silver, diffusion of silver-site palladium via silver vacancies, path: the lowest for long-range travel | PBEsol (remark: a rival form or path lies close; this method missed its lab check) | ΔP_min, lowest principal value of the transition-state elastic dipole tensor less the orientational average of the ground-state one (P > 0 for expansion) -0.2 eV | middle principal value of the elastic dipole difference between the transition state and the orientational average of the ground state, positive for expansion 0.2 eV | max. principal value of the migration dipole tensor, transition state minus orientational average of the ground state (> 0 for expansion) 6.3 eV
(3-aminopropyl)triethoxysilane adsorbed on bare Mo(110), associative (non-dissociative) adsorption at 0.65 nm⁻² | r²SCAN+rVV10 | net QTAIM charge of the adsorbate -0.28 e | Δφ upon adsorption -1.78 eV
amorphous In-Ga-Zn oxide (In:Ga:Zn = 1:2:1), In atom (bonded to 5 O; 3.75 Å from the defect) at an O vacancy (charge +2; the missing O was bonded to 1 In and 2 Ga; nearest metals In at 1.8 Å, Ga at 1.9 Å, Ga at 2.2 Å, Ga at 3.5 Å and Zn at 3.7 Å) | LAK on r²SCAN geometries (remark: such values missed their lab check, which had only other elements; a learned potential made the glass; includes a lasting rearrangement of the glass) | C_Q (e²qQ/h) of ¹¹⁵In -176 MHz
Ta at the coincidence interface of Ru(0001) with β-Si3N4(0001), solute coverage 1 atom per 1.58 nm², 25:3 coincidence cell, 30° rotation, Si3N4 strained 2.6% and 2.6% | r²SCAN (remark: not checked against measurements; an idealized interface, with no sites tried inside the Si3N4; includes a transfer of charge that parted faces wouldn't have) | solute segregation energy to the free Si3N4 fracture surface relative to a substitutional site in bulk Ru (negative if bound) 0.85 eV